| crystal | symmetry | system | method | remark | result |
|---|---|---|---|---|---|
| MnAu$_{6}$Ag$_{2}$ | No. 12 | - | GGA-PBEsol | - | density of states within about 0.2 eV of the Fermi level 0.303 states/eV per atom; spin polarisation near the Fermi level -7.57 %; largest spin moment on one atom 4.069 μB |
| monoclinic As$_{2}$Te$_{3}$ | - | $\mathrm{Zr_{Te}}$ center (site 1 of 3), 1 in 18 | SCAN | doubtful: it includes the strain energy of another functional's geometry | substitution energy -0.19 eV |
| Hf$_{2}$TiCu$_{4}$Si$_{4}$ | No. 12 | - | GGA-PBEsol | - | density of states within about 0.4 eV of the Fermi level 0.436 states/eV per atom |
| CuAl2-type Cr$_{2}$B | - | $\mathrm{C_{B}}$ center, 1 in 8 | GGA-PBEsol | - | density of states within about 0.4 eV of the Fermi level 0.829 states/eV per atom |
| MgRh4ZnGa2 | P4/mmm | - | AM05 | - | density of states within about 0.4 eV of the Fermi level 0.319 states/eV per atom |
| TiCoNiGa | No. 216 | - | HSE | - | net magnetic moment 0.50 μB per atom |
| NbPd5Al | P4/mmm | neutral Al vacancy, 28-atom cell, from the pure elements | GGA-PBEsol | - | formation energy 2.65 eV |
| Sr$_{2}$HgGe(110) slab | No. 225 | 8.2 Å film | r²SCAN | - | mean distance to the nearest neighbour 3.327 Å; distance between the film's outermost nuclei 5.522 Å; shortest distance between two atoms 3.299 Å |